Calculated properties

vdW-DF-C09 gives a sheet of AgNCO in P21/m (1 layer) a CBM depth below vacuum of 3.84 eV.
HSE06 hybrid DFT predicts that the (110) surface of NiAlS2 in I-42d (7.3 Å film) has a CBM depth below vacuum of 3.95 eV.
HISS gives a 2D slab of RuAg2Br6 in R-3 (2 layers thick) a CBM depth below vacuum of 5.92 eV.
rVV10 gives a sheet of ZrSn2PtSe8 in C2 (2 layers) a CBM depth below vacuum of 5.24 eV.
r2SCAN+rVV10 predicts that a (101)-oriented surface of PdRb2Br4Cl2 in I4/mmm (film thickness 17.6 Å) has a CBM depth below vacuum of 5.63 eV.
BEEF-vdW predicts that a (010)-oriented surface of Al2InB2As5 in Cm (film thickness 7.5 Å) has a CBM depth below vacuum of 4.42 eV.
r2SCAN meta-GGA gives a (100)-oriented surface of Cd4PbTe5 in Imm2 (film thickness 4.6 Å) a CBM depth below vacuum of 3.35 eV.
MS-B86bl gives a sheet of Ti2PdS6 in P-1 (3 layers) a CBM depth below vacuum of 5.12 eV.
r2SCAN+SOC predicts that the (001) surface of KSmF4 in Pnma (7.7 Å film) has a CBM depth below vacuum of 4.07 eV.
r2SCAN+rVV10 gives a (001)-oriented surface of layered perovskite NiK2F4 (film thickness 6.5 Å) (remark: not the ground state) a CBM depth below vacuum of 1.75 eV.
r2SCAN+D3(BJ) gives a (001)-oriented surface of SnBaS3 in Pnma (film thickness 14.5 Å) a CBM depth below vacuum of 3.64 eV.
HISS predicts that a (11-20)-oriented surface of NiMg2O3 in P-3m1 (film thickness 4.5 Å) (remark: doubtful: the run may have ended in a false, metastable or unconverged electronic or spin state) has a CBM depth below vacuum of 2.07 eV.
r2SCAN meta-GGA gives a 2D slab of Au2BrI in P42cm (4 layers thick) (remark: doubtful) a CBM depth below vacuum of 2.97 eV.
r2SCAN meta-GGA predicts that a (110)-oriented surface of MgBa2SeO6 in Fm-3m (film thickness 11.2 Å) has a CBM depth below vacuum of 4.22 eV.
DFT-LDA gives a 2D slab of SnTe in Pnma (2 layers thick) a CBM depth below vacuum of 3.93 eV. When SnTe (cubic, Fm-3m) is measured, the electron affinity is 4.5 eV (298 K).
HSE06 hybrid DFT gives the (100) surface of Ca3HfZr2N6 in C2/m (21.1 Å film) a CBM depth below vacuum of 2.35 eV.
r2SCAN meta-GGA predicts that a (110)-oriented surface of Fe5O8 in C2/m (film thickness 4.8 Å) has a CBM depth below vacuum of 5.66 eV.
DFT-LDA predicts that a (110)-oriented surface of AuCsSe3 in C2/c (film thickness 11.0 Å) has a CBM depth below vacuum of 3.61 eV.
optPBE-vdW predicts that the (001) surface of ScIrO4 in P21/c (3.5 Å film) has a CBM depth below vacuum of 5.75 eV.
GGA-PBEsol predicts that a (100)-oriented surface of AlIn2N3 in I-4m2 (film thickness 6.7 Å) has a CBM depth below vacuum of 4.63 eV.
r2SCAN+rVV10 predicts that a (11-20)-oriented surface of Na2K3RbAs2 in P3m1 (film thickness 10.6 Å) has a CBM depth below vacuum of 2.39 eV.
rev-vdW-DF2 predicts that the (001) surface of SiSn in Fmmm (5.5 Å film, hydrogen-capped) has a CBM depth below vacuum of 4.15 eV.
HSE06 hybrid DFT gives a (100)-oriented surface of PtK2Sb2 in Cmcm (film thickness 13.8 Å) a CBM depth below vacuum of 2.25 eV.
GGA-PBEsol predicts that a (010)-oriented surface of In2PAs in Pmn21 (film thickness 17.0 Å) has a CBM depth below vacuum of 4.27 eV.
DFT-LDA predicts that a sheet of HfTe5 in Cm (2 layers) (remark: doubtful) has a CBM depth below vacuum of 4.64 eV.
HSE06+D3 gives a 2D slab of ZrS2Br2 in C2/m (3 layers thick) a CBM depth below vacuum of 4.31 eV.
DFT-LDA predicts that a 2D slab of Cd2MgCl6 in C2/m (1 layer thick) has a CBM depth below vacuum of 4.19 eV.
GGA-PBEsol gives a (001)-oriented surface of SnGe3 in Cmcm (8.3-Å-thick slab passivated with hydrogen) a CBM depth below vacuum of 3.66 eV.
SOGGA gives Ge_As in a sheet of AsP (6.25% Ge substitution) a CBM depth below vacuum of 4.84 eV.
HSE12s predicts that a 2D slab of SnZrS4 has a CBM depth below vacuum of 6.19 eV.
r2SCAN meta-GGA gives a (001)-oriented surface of LaCa2SbO6 in P21/c (film thickness 4.1 Å) a CBM depth below vacuum of 1.72 eV.
HISS gives a (001)-oriented surface of MgBaS2 in Pnma (film thickness 20.7 Å) a CBM depth below vacuum of 3.19 eV.